Crystal	Symmetry	Case	Theory	Remark	Result
Si(100)-p(2×2) (clean, buckled dimers)	-	surface Si atom (bonded to 3 Si, and to C of the adsorbate; 0.2 Å below the adsorbate-free surface's top heavy atom) beside reacted AlEt3 (split into C4H10Al (on Si) and C2H5 (on Si)), coverage 0.85 per nm²	r2SCAN on r2SCAN+rVV10 geometries	other products may be lower	ground-state QTAIM charge of Si 0.90 e; Bader charge on Si in the core-hole state, including the charge of the hole -0.62 e
α-quartz SiO2	P3221	Al on Si's site, charge -1, atom: Si with 4 O at 1.58 to 1.64 Å, 3.1 Å from the defect	r2SCAN	-	Si Bader charge q (ground state) 3.22 e; Bader charge difference Δq of Si (defective minus pristine crystal) -0.01 e